Formula & Space group & System & Functional & Result \\
\hline
AlHfZr$_4$N$_6$ & C2/m & - & r2SCAN & atomic volume 12.9 A^3/atom \\
Ga$_3$In$_3$PSb$_5$ & Pmm2 & -3.6% biaxial strain in the (001) plane, other dimensions held & r2SCAN & mean NN distance 2.748 Å; shortest bond length from Sb to its first coordination sphere 2.632 Å; maximum first-shell Sb–neighbour separation r$_{max}$ 3.591 Å \\